First-principles data

1. GaRh2Mn (Fm-3m, no. 225): DFT (PBEsol) bulk modulus 217 GPa
2. InPTe (C2/m, no. 12): MACE-MPA-0+D3(BJ) (machine-learned potential) bulk modulus 21 GPa